Relaxed structures from a DFT study of these cases:
- a Si dangling bond (backed by three Si) with Al in place of the Si near the interface of SiO2 on Si0.75Ge0.25(001) strained to Si
- a Si dangling bond (backed by three Si) near the interface of SiO2 on Si0.75Ge0.25(001) strained to Si

They can include metastable forms and reference structures, such as a clean host or a free molecule. Learned potentials proposed many of the starting structures, and made any amorphous part.

A periodic cell (AlGe20H5O69Si112, charge -2), relaxed in r2SCAN:
207
Lattice="10.8886 0 0 0 10.8886 0 0.5327 0.1803 30.2467" pbc="T T T"
O 2.791 8.224 0.114
O 8.349 2.682 0.216
Si 1.666 7.126 0.635
Si 3.897 9.339 0.649
Si 4.436 4.137 0.666
Si 9.21 9.138 0.709
Si 1.354 1.338 0.761
Si 7.268 1.565 0.789
Si 9.463 3.727 0.861
Al 7.51 7.386 0.927
Si 2.812 5.412 1.857
Si 5.49 8.19 1.937
Si 2.829 0.044 2.006
Si 8.336 5.412 2.006
Si 0.102 8.223 1.982
Si 5.704 2.773 2.076
Si 8.311 10.832 2.082
Si 0.041 2.563 2.205
Si 4.226 1.41 3.34
Si 1.507 4.046 3.317
Si 4.17 6.78 3.291
Si 9.683 6.797 3.347
Si 1.482 9.542 3.372
Si 6.853 9.504 3.357
Si 9.587 1.26 3.545
Si 7.021 4.109 3.457
Si 2.882 2.756 4.711
Si 2.855 8.162 4.689
Si 8.289 8.167 4.675
Si 8.312 2.72 4.829
Ge 0.143 5.407 4.75
Ge 5.537 5.447 4.752
Ge 5.532 10.892 4.773
Ge 0.118 10.81 4.857
Si 4.164 9.494 6.144
Ge 1.526 1.394 6.159
Ge 6.929 1.383 6.209
Si 4.19 4.072 6.165
Si 9.671 4.051 6.189
Ge 1.53 6.821 6.157
Ge 6.957 6.844 6.153
Si 9.593 9.449 6.187
Si 2.867 5.433 7.548
Si 8.305 5.417 7.517
Si 10.989 8.139 7.531
Si 5.544 8.187 7.527
Si 2.849 10.859 7.527
Si 5.542 2.743 7.552
Si 11.015 2.719 7.561
Si 8.294 10.859 7.552
Si 4.175 1.373 8.874
Si 9.632 1.363 8.907
Si 1.516 4.053 8.9
Si 6.954 4.066 8.891
Si 4.198 6.828 8.904
Si 9.638 6.786 8.883
Si 1.479 9.496 8.873
Si 6.921 9.514 8.9
Si 8.29 8.147 10.224
Si 2.875 2.724 10.273
Si 8.296 2.732 10.282
Ge 5.567 5.423 10.28
Ge 10.995 5.39 10.266
Si 2.842 8.19 10.264
Ge 10.985 10.84 10.282
Ge 5.518 10.897 10.266
Si 9.588 9.457 11.648
Ge 1.521 1.355 11.676
Ge 6.889 1.407 11.703
Si 9.646 4.048 11.699
Si 4.213 4.053 11.69
Ge 1.51 6.783 11.672
Ge 6.968 6.818 11.698
Si 4.151 9.557 11.677
Si 11.023 2.705 13.037
Si 10.924 8.094 13.001
Si 5.537 8.224 12.986
Si 8.22 10.803 12.98
Si 2.904 5.41 13.058
Si 8.326 5.411 13.088
Si 2.848 10.885 13.126
Si 5.52 2.769 13.153
Si 9.596 1.274 14.244
Si 1.409 9.416 14.309
Si 1.545 4.039 14.394
Si 4.251 6.875 14.361
Si 6.865 9.514 14.416
Si 4.166 1.411 14.548
Si 6.966 4.116 14.493
Si 9.633 6.789 14.485
Si 10.878 10.731 15.572
Si 8.361 2.635 15.689
Si 2.792 8.145 15.693
Ge 11.077 5.397 15.8
Ge 5.754 5.725 15.826
Si 8.258 8.207 15.788
Si 3.011 2.962 15.93
Ge 5.564 10.908 15.892
O 1.053 0.856 16.313
Si 10.061 3.607 16.967
Si 7.285 1.15 17.14
Si 4.192 4.592 17.067
Si 1.8 6.559 17.107
Si 3.945 9.6 17.087
Si 9.398 9.744 17.079
Si 0.794 1.999 17.427
O 2.304 2.611 17.44
Ge 6.922 7.17 17.484
O 3.013 5.591 17.652
O 8.352 10.892 17.655
H 3.021 10.515 17.816
O 5 3.97 18.347
H 9.639 3.965 18.336
O 1.092 7.201 18.434
O 9.976 8.961 18.413
O 6.795 2.003 18.454
Si 5.334 8.558 18.598
O 11.195 1.229 18.771
Si 6.307 3.404 19.097
O 7.532 4.474 19.162
O 9.577 6.41 19.191
Si 10.617 7.665 19.152
Si 7.989 6.034 19.367
O 5.932 9.848 19.459
O 4.752 7.534 19.762
Si 10.907 1.243 20.349
O 5.833 3.117 20.605
O 9.317 1.183 20.718
O 11.025 8.133 20.652
O 0.653 2.601 20.926
Si 5.632 10.411 20.949
O 4.642 0.795 21.018
O 7.737 6.348 20.964
O 0.686 10.778 20.961
O 3.245 2.965 21.248
Si 4.557 7.678 21.364
Si 4.71 2.351 21.464
O 1.589 4.97 21.618
Si 10.92 9.437 21.597
O 7.027 10.899 21.582
O 3.03 7.278 21.72
Si 8.584 0.26 21.843
Si 1.773 3.353 21.801
O 4.92 9.207 21.781
O 9.341 9.717 21.864
O 5.513 6.686 22.202
Si 7.014 6.132 22.402
Si 2.322 6.079 22.541
O 6.99 4.569 22.854
O 5.209 2.543 22.996
O 0.783 9.165 22.992
O 8.737 0.977 23.274
O 1.519 2.854 23.315
O 3.465 5.26 23.341
O 1.314 6.687 23.638
O 7.698 6.984 23.602
Si 6.205 3.523 23.823
H 1.958 3.281 24.058
Si 0.659 8.066 24.167
O 10.011 7.766 24.472
Si 8.109 1.244 24.733
O 7.214 2.591 24.667
O 5.342 4.39 24.881
Si 3.926 5.156 24.879
Si 8.575 7.248 24.941
O 7.21 10.844 25.174
O 4.068 6.622 25.526
O 1.38 8.607 25.482
O 2.756 4.265 25.56
O 9.354 1.508 25.724
O 8.714 5.854 25.762
O 7.966 8.408 25.9
O 5.454 8.864 25.936
H 2.884 10.583 25.949
Si 6.892 9.595 26.172
O 0.767 2.78 26.392
Si 4.555 7.699 26.642
Si 2.172 9.476 26.598
Si 10.164 2.309 26.87
Si 2.055 3.628 26.878
O 9.328 3.663 27.208
Si 8.979 5.25 27.249
O 3.257 8.443 27.257
O 3.15 2.677 27.58
O 5.354 4.181 27.641
O 5.402 6.863 27.745
O 1.119 10.076 27.655
O 6.92 10.198 27.674
O 5.385 1.464 27.949
O 1.658 4.835 27.856
O 10.22 6.065 27.913
O 10.363 1.266 28.083
O 7.631 5.481 28.106
Si 4.615 2.854 28.252
Si 6.035 5.489 28.349
Si 6.143 0.256 28.75
Si 0.585 5.563 28.831
Si 11.118 10.873 28.757
O 10.053 9.851 29.398
O 1.373 6.768 29.544
O 5.073 10.233 29.545
O 7.207 0.966 29.716
O 4.502 3.147 29.831
O 1.179 0.491 29.938
O 10.897 4.467 29.85
O 5.763 5.415 29.941
H 2.456 2.595 30.192

A periodic cell (AlGe20H5O69Si112), relaxed in HSE06:
207
Lattice="10.8886 0 0 0 10.8886 0 0.5327 0.1803 30.2467" pbc="T T T"
O 2.801 8.206 0.166
O 8.351 2.674 0.263
Si 4.44 4.152 0.649
Si 1.666 7.103 0.631
Si 1.328 1.289 0.738
Si 9.214 9.136 0.682
Si 3.901 9.339 0.65
Si 7.263 1.546 0.777
Si 9.479 3.719 0.859
Al 7.491 7.357 0.972
Si 2.823 5.412 1.866
Si 2.816 0.027 2.007
Si 8.343 5.382 2.03
Si 0.101 8.21 1.976
Si 5.475 8.19 1.962
Si 5.692 2.758 2.057
Si 8.314 10.82 2.082
Si 0.063 2.561 2.2
Si 4.223 1.393 3.33
Si 1.508 4.049 3.32
Si 4.172 6.761 3.306
Si 9.696 6.787 3.366
Si 1.474 9.53 3.373
Si 6.856 9.512 3.379
Si 9.605 1.249 3.533
Si 7 4.085 3.454
Si 2.882 2.746 4.716
Si 2.854 8.149 4.694
Si 8.292 8.161 4.702
Si 8.311 2.707 4.818
Ge 0.144 5.396 4.759
Ge 5.533 5.427 4.754
Ge 5.521 10.884 4.777
Ge 0.121 10.8 4.856
Si 4.16 9.484 6.142
Ge 1.521 1.381 6.154
Ge 6.927 1.367 6.2
Si 9.664 4.041 6.181
Si 4.189 4.061 6.167
Ge 1.523 6.81 6.155
Ge 6.944 6.821 6.15
Si 9.601 9.45 6.192
Si 8.305 5.41 7.521
Si 10.99 8.133 7.54
Si 5.544 8.178 7.531
Si 2.849 10.857 7.53
Si 5.544 2.735 7.553
Si 11.016 2.712 7.56
Si 2.868 5.425 7.552
Si 8.292 10.852 7.56
Si 4.18 1.365 8.874
Si 9.636 1.353 8.912
Si 1.512 4.05 8.9
Si 6.949 4.064 8.896
Si 4.202 6.816 8.91
Si 9.642 6.772 8.887
Si 1.476 9.497 8.88
Si 6.913 9.51 8.904
Si 8.29 8.141 10.224
Si 2.88 2.722 10.271
Si 8.297 2.729 10.287
Ge 5.572 5.422 10.284
Ge 11.001 5.389 10.272
Si 2.845 8.186 10.27
Ge 10.995 10.845 10.288
Ge 5.522 10.895 10.27
Si 9.593 9.458 11.638
Ge 1.53 1.355 11.677
Ge 6.887 1.404 11.702
Si 9.649 4.048 11.698
Si 4.215 4.054 11.687
Ge 1.51 6.781 11.673
Ge 6.97 6.815 11.697
Si 4.156 9.554 11.677
Si 11.033 2.706 13.037
Si 10.932 8.097 13.003
Si 5.545 8.224 12.988
Si 8.223 10.806 12.978
Si 2.911 5.419 13.06
Si 8.33 5.415 13.09
Si 2.854 10.89 13.131
Si 5.529 2.772 13.156
Si 9.605 1.277 14.236
Si 1.415 9.423 14.313
Si 1.548 4.045 14.391
Si 4.26 6.876 14.363
Si 6.869 9.516 14.415
Si 6.968 4.125 14.493
Si 9.636 6.793 14.484
Si 4.175 1.41 14.552
Si 10.888 10.745 15.577
Si 8.368 2.639 15.675
Si 2.803 8.149 15.693
Ge 11.087 5.406 15.79
Ge 5.765 5.736 15.833
Si 8.254 8.205 15.788
Si 3.01 2.964 15.931
Ge 5.574 10.909 15.891
O 1.052 0.869 16.315
Si 10.064 3.616 16.948
Si 7.295 1.159 17.132
Si 4.197 4.593 17.065
Si 1.808 6.563 17.106
Si 3.955 9.604 17.085
Si 9.4 9.745 17.067
Si 0.794 2.01 17.433
O 2.301 2.621 17.425
Ge 6.929 7.176 17.497
O 3.018 5.594 17.631
O 8.361 10.898 17.624
H 3.022 10.53 17.782
O 5.017 3.973 18.326
H 9.62 3.996 18.3
O 6.807 2.021 18.427
O 1.09 7.204 18.417
O 9.983 8.952 18.378
Si 5.337 8.573 18.612
O 11.182 1.254 18.771
Si 6.315 3.41 19.092
O 7.538 4.481 19.148
Si 10.624 7.674 19.146
O 9.584 6.421 19.188
Si 8.005 6.03 19.38
O 5.926 9.868 19.452
O 4.765 7.548 19.765
Si 10.91 1.269 20.357
O 5.832 3.119 20.589
O 11.036 8.165 20.628
O 9.325 1.212 20.734
O 0.663 2.629 20.908
Si 5.635 10.429 20.948
O 4.641 0.807 21.009
O 7.748 6.336 20.967
O 0.69 10.803 20.955
O 3.25 2.985 21.241
Si 4.572 7.694 21.37
Si 4.708 2.36 21.455
O 1.597 4.988 21.63
Si 10.923 9.461 21.584
O 7.034 10.914 21.564
O 3.05 7.286 21.717
Si 8.588 0.272 21.839
Si 1.779 3.37 21.796
O 4.928 9.225 21.776
O 9.345 9.733 21.838
O 5.54 6.717 22.206
Si 7.029 6.138 22.409
Si 2.333 6.098 22.543
O 6.979 4.581 22.866
O 5.21 2.55 22.982
O 0.772 9.182 22.982
O 8.733 0.96 23.284
O 1.521 2.854 23.3
O 3.475 5.282 23.345
O 1.335 6.72 23.64
O 7.734 6.978 23.602
Si 6.198 3.522 23.819
H 1.954 3.278 24.044
Si 0.67 8.092 24.162
O 10.034 7.776 24.503
Si 8.098 1.244 24.731
O 7.207 2.589 24.658
O 5.327 4.367 24.89
Si 3.924 5.152 24.878
Si 8.595 7.256 24.942
O 7.2 10.852 25.189
O 1.395 8.656 25.468
O 2.741 4.269 25.552
O 4.077 6.602 25.551
O 9.334 1.514 25.734
O 8.729 5.868 25.781
O 7.967 8.412 25.896
O 5.455 8.853 25.943
H 2.899 10.618 26.003
Si 6.889 9.591 26.163
O 0.764 2.764 26.398
Si 4.555 7.692 26.645
Si 2.184 9.487 26.603
Si 10.159 2.305 26.865
Si 2.049 3.623 26.858
O 9.343 3.668 27.228
Si 8.984 5.252 27.253
O 3.259 8.441 27.259
O 3.154 2.69 27.57
O 5.377 4.176 27.663
O 1.132 10.058 27.689
O 6.903 10.189 27.675
O 5.4 6.866 27.765
O 1.644 4.818 27.851
O 5.372 1.471 27.993
O 10.208 6.066 27.954
O 10.363 1.252 28.081
O 7.642 5.494 28.126
Si 4.606 2.867 28.253
Si 6.045 5.495 28.346
Si 6.142 0.25 28.744
Si 11.088 10.845 28.744
Si 0.589 5.549 28.824
O 10.009 9.81 29.368
O 1.383 6.744 29.554
O 5.09 10.228 29.571
O 7.218 0.941 29.716
O 4.454 3.187 29.831
O 10.915 4.469 29.873
O 1.066 0.423 30.014
O 5.788 5.426 29.951
H 2.455 2.479 30.109

A periodic cell (AlGe20H5O69Si112, charge -1, net moment 1 μB), relaxed in HSE06:
207
Lattice="10.8886 0 0 0 10.8886 0 0.5327 0.1803 30.2467" pbc="T T T"
O 2.79 8.205 0.16
O 8.341 2.671 0.259
Si 1.66 7.105 0.646
Si 4.437 4.138 0.663
Si 9.186 9.113 0.712
Si 3.904 9.322 0.667
Si 1.338 1.314 0.768
Si 7.259 1.547 0.797
Al 7.473 7.346 0.819
Si 9.45 3.728 0.879
Si 2.819 5.409 1.872
Si 5.509 8.173 1.942
Si 2.816 0.025 2.017
Si 8.316 5.423 2.005
Si 0.091 8.208 1.983
Si 5.694 2.76 2.077
Si 8.307 10.818 2.091
Si 0.039 2.56 2.214
Si 4.219 1.395 3.343
Si 1.503 4.043 3.325
Si 4.178 6.775 3.295
Si 9.677 6.782 3.346
Si 7.013 4.104 3.449
Si 1.47 9.524 3.376
Si 6.845 9.499 3.36
Si 9.584 1.25 3.545
Si 2.878 2.748 4.718
Ge 0.144 5.41 4.749
Ge 5.532 5.434 4.748
Si 2.857 8.154 4.692
Si 8.285 8.16 4.675
Si 8.308 2.718 4.826
Ge 5.535 10.889 4.773
Ge 0.112 10.798 4.855
Ge 6.947 6.831 6.142
Si 4.165 9.494 6.138
Ge 1.515 1.381 6.153
Ge 6.923 1.379 6.206
Si 4.189 4.067 6.164
Si 9.671 4.052 6.179
Ge 1.527 6.813 6.155
Si 9.588 9.443 6.184
Si 8.305 5.417 7.514
Si 10.989 8.137 7.532
Si 5.545 8.184 7.524
Si 2.848 10.859 7.525
Si 5.542 2.744 7.555
Si 11.014 2.717 7.557
Si 2.869 5.432 7.551
Si 8.292 10.857 7.553
Si 4.177 1.37 8.869
Si 9.634 1.358 8.907
Si 1.513 4.053 8.895
Si 6.95 4.072 8.891
Si 4.204 6.822 8.905
Si 9.64 6.779 8.881
Si 1.474 9.499 8.873
Si 6.915 9.514 8.898
Si 8.291 8.148 10.222
Si 2.879 2.727 10.269
Si 8.296 2.734 10.282
Ge 5.575 5.431 10.281
Ge 10.999 5.393 10.265
Si 2.844 8.191 10.264
Ge 10.994 10.848 10.283
Ge 5.521 10.899 10.263
Si 9.594 9.464 11.637
Ge 1.529 1.358 11.673
Ge 6.887 1.407 11.697
Si 4.217 4.06 11.683
Si 9.649 4.053 11.694
Ge 1.509 6.784 11.668
Ge 6.971 6.821 11.697
Si 4.155 9.559 11.673
Si 11.032 2.71 13.033
Si 10.932 8.101 13.001
Si 5.544 8.229 12.985
Si 8.223 10.811 12.977
Si 2.91 5.422 13.056
Si 8.33 5.419 13.086
Si 2.854 10.894 13.127
Si 5.528 2.775 13.152
Si 9.605 1.282 14.235
Si 1.414 9.427 14.31
Si 1.548 4.048 14.387
Si 4.259 6.881 14.359
Si 6.868 9.52 14.412
Si 4.173 1.413 14.549
Si 6.968 4.127 14.488
Si 9.635 6.796 14.481
Si 10.886 10.746 15.574
Si 8.367 2.642 15.674
Si 2.801 8.151 15.691
Ge 11.086 5.408 15.787
Ge 5.763 5.738 15.828
Si 8.25 8.206 15.786
Si 3.008 2.967 15.927
Ge 5.572 10.912 15.889
O 1.049 0.863 16.326
Si 10.063 3.619 16.945
Si 7.294 1.161 17.129
Si 4.196 4.595 17.06
Si 1.807 6.564 17.102
Si 3.954 9.605 17.084
Si 9.396 9.746 17.062
Si 0.792 2.013 17.433
O 2.299 2.623 17.425
Ge 6.925 7.176 17.495
O 3.018 5.596 17.632
O 8.36 10.9 17.626
H 3.024 10.529 17.789
O 5.014 3.975 18.325
H 9.623 3.997 18.3
O 6.806 2.021 18.428
O 1.088 7.203 18.415
O 9.982 8.954 18.376
Si 5.332 8.569 18.61
O 11.181 1.267 18.778
Si 6.312 3.41 19.09
Si 10.621 7.674 19.141
O 7.535 4.481 19.151
O 9.58 6.422 19.188
Si 8.001 6.032 19.38
O 5.921 9.863 19.455
O 4.758 7.546 19.767
Si 10.908 1.27 20.361
O 5.828 3.116 20.586
O 11.035 8.164 20.624
O 9.323 1.211 20.738
O 0.662 2.624 20.925
Si 5.632 10.424 20.949
O 4.64 0.803 21.013
O 7.748 6.334 20.969
O 0.688 10.8 20.951
O 3.249 2.979 21.243
Si 4.569 7.688 21.373
Si 4.709 2.358 21.457
O 1.596 4.981 21.641
Si 10.922 9.458 21.582
O 7.033 10.908 21.562
O 3.049 7.277 21.724
Si 8.585 0.268 21.841
Si 1.782 3.365 21.809
O 4.925 9.22 21.778
O 9.344 9.729 21.834
O 5.539 6.711 22.204
Si 7.03 6.135 22.413
Si 2.331 6.093 22.556
O 6.98 4.577 22.866
O 5.213 2.548 22.982
O 0.775 9.18 22.976
O 8.727 0.952 23.285
O 1.533 2.845 23.312
O 3.469 5.274 23.358
O 1.325 6.719 23.64
O 7.734 6.977 23.603
Si 6.2 3.52 23.823
H 1.95 3.274 24.064
Si 0.667 8.095 24.164
O 10.027 7.79 24.493
Si 8.099 1.236 24.738
O 7.209 2.583 24.656
O 5.329 4.366 24.888
Si 3.923 5.147 24.894
Si 8.594 7.258 24.948
O 7.198 10.846 25.193
O 4.077 6.604 25.548
O 1.399 8.659 25.462
O 2.745 4.263 25.569
O 9.343 1.508 25.724
O 8.742 5.869 25.774
O 7.963 8.412 25.896
O 5.454 8.85 25.953
H 2.898 10.615 26.012
Si 6.886 9.591 26.181
O 0.768 2.757 26.392
Si 2.178 9.486 26.613
Si 4.553 7.688 26.655
Si 10.164 2.298 26.865
Si 2.047 3.615 26.878
O 9.344 3.66 27.207
Si 8.983 5.243 27.251
O 3.251 8.433 27.258
O 3.146 2.675 27.585
O 5.35 4.171 27.658
O 1.114 10.051 27.681
O 6.902 10.193 27.684
O 5.392 6.853 27.765
O 1.634 4.808 27.865
O 10.208 6.053 27.948
O 5.37 1.459 27.987
O 10.358 1.247 28.074
O 7.624 5.459 28.092
Si 4.603 2.852 28.264
Si 6.035 5.481 28.35
Si 6.134 0.245 28.763
Si 0.578 5.541 28.844
Si 11.103 10.857 28.76
O 10.039 9.843 29.416
O 1.381 6.734 29.563
O 5.076 10.223 29.575
O 7.201 0.948 29.732
O 4.473 3.161 29.84
O 10.897 4.46 29.882
O 5.776 5.403 29.947
O 1.145 0.483 29.956
H 2.474 2.557 30.21

A periodic cell (AlGe20H5O69Si112, charge -2), relaxed in HSE06:
207
Lattice="10.8886 0 0 0 10.8886 0 0.5327 0.1803 30.2467" pbc="T T T"
O 2.796 8.214 0.138
O 8.349 2.676 0.242
Si 4.444 4.146 0.676
Si 1.674 7.117 0.657
Si 9.225 9.146 0.73
Si 3.898 9.332 0.67
Si 1.356 1.326 0.775
Si 7.269 1.56 0.808
Si 9.464 3.717 0.883
Al 7.532 7.4 1.007
Si 2.825 5.414 1.878
Si 2.82 0.029 2.025
Si 8.341 5.397 2.031
Si 0.105 8.213 1.999
Si 5.488 8.19 1.961
Si 5.7 2.768 2.085
Si 8.312 10.828 2.101
Si 0.047 2.554 2.218
Si 4.22 1.406 3.346
Si 1.514 4.039 3.324
Si 4.173 6.779 3.311
Si 9.682 6.793 3.362
Si 1.482 9.53 3.39
Si 6.856 9.5 3.372
Si 7.017 4.1 3.47
Si 9.588 1.257 3.558
Si 2.884 2.752 4.718
Si 2.857 8.156 4.701
Si 8.29 8.162 4.68
Si 8.312 2.716 4.835
Ge 0.149 5.399 4.755
Ge 5.539 5.443 4.764
Ge 5.529 10.891 4.779
Ge 0.117 10.802 4.868
Si 4.162 9.491 6.15
Ge 1.526 1.391 6.164
Ge 6.928 1.38 6.214
Si 9.671 4.046 6.191
Si 4.188 4.067 6.171
Ge 1.532 6.814 6.164
Ge 6.96 6.843 6.161
Si 9.588 9.441 6.194
Si 8.308 5.41 7.517
Si 10.988 8.134 7.53
Si 5.541 8.186 7.528
Si 2.85 10.855 7.528
Si 5.54 2.74 7.553
Si 11.012 2.717 7.561
Si 2.868 5.427 7.551
Si 8.293 10.855 7.553
Si 4.174 1.371 8.869
Si 9.628 1.361 8.902
Si 1.516 4.048 8.896
Si 6.955 4.06 8.886
Si 4.194 6.826 8.901
Si 9.636 6.782 8.878
Si 1.478 9.491 8.866
Si 6.92 9.51 8.897
Si 8.289 8.143 10.214
Si 2.875 2.72 10.265
Si 8.294 2.728 10.276
Ge 5.567 5.421 10.27
Ge 10.994 5.388 10.26
Si 2.84 8.188 10.258
Ge 10.983 10.836 10.272
Ge 5.518 10.895 10.26
Si 9.586 9.454 11.636
Ge 1.52 1.35 11.664
Ge 6.887 1.405 11.699
Si 9.642 4.046 11.688
Si 4.211 4.051 11.677
Ge 1.508 6.782 11.667
Ge 6.965 6.816 11.688
Si 4.146 9.556 11.667
Si 11.02 2.704 13.018
Si 2.905 5.407 13.044
Si 10.92 8.097 12.992
Si 5.531 8.223 12.971
Si 8.221 10.797 12.97
Si 5.514 2.769 13.142
Si 8.323 5.408 13.073
Si 2.846 10.883 13.115
Si 9.599 1.273 14.224
Si 4.247 6.875 14.345
Si 1.407 9.419 14.299
Si 1.541 4.035 14.371
Si 6.858 9.509 14.398
Si 4.16 1.408 14.534
Si 6.961 4.117 14.474
Si 9.624 6.791 14.466
Si 10.871 10.732 15.558
Si 8.357 2.632 15.657
Si 2.792 8.143 15.678
Ge 11.075 5.398 15.766
Ge 5.752 5.727 15.81
Si 8.24 8.198 15.769
Si 2.998 2.959 15.911
Ge 5.56 10.904 15.873
O 1.033 0.837 16.336
Si 10.052 3.611 16.928
Si 4.184 4.589 17.043
Si 9.381 9.737 17.046
Si 7.283 1.152 17.113
Si 1.795 6.553 17.084
Si 3.946 9.595 17.074
Si 0.78 2.008 17.417
O 2.289 2.614 17.413
Ge 6.914 7.166 17.479
O 3.005 5.588 17.625
O 8.347 10.892 17.621
H 3.021 10.511 17.794
O 5.002 3.971 18.317
H 9.616 3.985 18.287
O 6.796 2.015 18.419
O 1.077 7.192 18.404
O 9.967 8.948 18.369
Si 5.327 8.559 18.596
O 11.178 1.284 18.782
Si 6.301 3.405 19.073
Si 10.61 7.667 19.124
O 7.524 4.474 19.154
O 9.57 6.415 19.187
Si 7.987 6.029 19.365
O 5.918 9.851 19.453
O 4.753 7.541 19.766
Si 10.899 1.27 20.358
O 5.816 3.11 20.574
O 11.027 8.157 20.611
O 9.313 1.206 20.736
Si 5.627 10.415 20.941
O 0.677 10.796 20.945
O 4.635 0.795 21.011
O 0.645 2.616 20.953
O 7.741 6.334 20.963
O 3.238 2.966 21.25
Si 4.704 2.351 21.448
Si 4.566 7.685 21.366
O 1.594 4.975 21.645
Si 10.914 9.45 21.566
O 7.024 10.902 21.564
O 3.046 7.274 21.723
Si 8.578 0.26 21.837
Si 1.776 3.358 21.819
O 4.918 9.216 21.778
O 9.336 9.721 21.829
O 5.535 6.712 22.207
Si 7.027 6.136 22.406
Si 2.329 6.091 22.554
O 6.977 4.577 22.86
O 5.213 2.544 22.973
O 0.769 9.174 22.961
O 8.727 0.943 23.282
O 1.536 2.853 23.329
O 3.468 5.276 23.359
O 1.321 6.716 23.638
O 7.731 6.973 23.602
Si 6.198 3.517 23.814
H 1.959 3.289 24.073
Si 0.664 8.096 24.155
O 10.024 7.793 24.488
O 7.21 2.583 24.645
Si 8.105 1.241 24.735
O 5.327 4.36 24.883
Si 3.928 5.152 24.893
Si 8.592 7.26 24.946
O 7.206 10.854 25.202
O 1.4 8.665 25.448
O 4.096 6.61 25.54
O 2.746 4.279 25.574
O 9.353 1.527 25.711
O 8.745 5.875 25.777
O 7.964 8.417 25.893
O 5.458 8.861 25.961
H 2.91 10.608 25.998
Si 6.892 9.598 26.19
O 0.775 2.773 26.401
Si 2.18 9.488 26.602
Si 4.56 7.692 26.656
Si 10.167 2.31 26.865
Si 2.056 3.628 26.888
O 9.342 3.669 27.206
O 3.248 8.429 27.247
Si 8.992 5.255 27.258
O 3.163 2.688 27.58
O 5.373 4.176 27.656
O 1.117 10.063 27.662
O 6.913 10.198 27.691
O 5.398 6.857 27.765
O 1.647 4.819 27.874
O 10.223 6.061 27.945
O 5.381 1.465 27.985
O 10.356 1.249 28.063
O 7.636 5.486 28.1
Si 4.62 2.861 28.267
Si 6.045 5.487 28.36
Si 6.142 0.254 28.774
Si 11.119 10.871 28.756
Si 0.588 5.551 28.856
O 10.065 9.854 29.419
O 1.386 6.745 29.572
O 5.081 10.229 29.573
O 7.207 0.96 29.738
O 4.488 3.173 29.838
O 1.181 0.515 29.922
O 10.896 4.464 29.878
O 5.785 5.412 29.952
H 2.494 2.582 30.234
